Calculated properties

crystal; symmetry; system; functional; heat of formation [eV per atom]
YVxP1−xO4 (x = 0.5); I4_1/amd, no. 141; random alloy; r2SCAN; -3.29
Cu2CdGeTe3.6Se0.4; I-42m; random alloy; r²SCAN+rVV10; -0.21
Sr3CrTi2O9; P-3m1; -; r2SCAN; -3.19
GeVSe4; P2/m, no. 10; -; r²SCAN+rVV10; -0.48
BaCrP2O7; P-1, no. 2; -; r²SCAN+U; -2.75
LaInxSc1−xO3 (x = 0.375); Pnma, no. 62; random alloy; r2SCAN; -3.44
CdSnxGe1−xAs2 (x = 0.75); I-42d, no. 122; random alloy; r²SCAN+rVV10; -0.17
Ba4Nb1.25Ta0.75O9; P63/m; random alloy; r2SCAN; -3.18
Mg3V2O8; Cmce, no. 64; -; r2SCAN; -2.84
Bi12Ge0.667Sn0.333O20; I23, no. 197; random alloy; r2SCAN; -1.35
TaRhS4; Pmn2_1, no. 31; -; r²SCAN+rVV10; -0.94
SnSeS; Pmn2_1, no. 31; -; r²SCAN+rVV10; -0.48
Ba3In2P4; C2/c; -; r²SCAN+rVV10; -1.03
Ba6Mo3O14; P3, no. 143; -; r²SCAN+U; -2.67
CuInxB1−xSe2 (x = 0.75); I-42d, no. 122; random alloy; r2SCAN; -0.43
Ca3Ge0.619Sn0.381O; Pm-3m; random alloy; r2SCAN; -1.76